Calculated properties

Formula	Case	Method	Remark	⁶⁷Zn quadrupole coupling constant (C_Q) [MHz]	Quadrupole asymmetry parameter η
glassy InGaZnO₄	Zn atom (bonded to 4 O; 3.07 Å from the defect) at an O vacancy holding two H (charge 0; as two H on metals; the missing O was bonded to 2 Ga and 1 Zn; nearest metals Ga at 1.7 Å, Ga at 1.9 Å, Zn at 2.0 Å, Zn at 3.8 Å and In at 3.9 Å)	r2SCAN meta-GGA	such values missed their lab check; a learned potential made the glass; the sign means little, as η is near 1	-24.8	0.98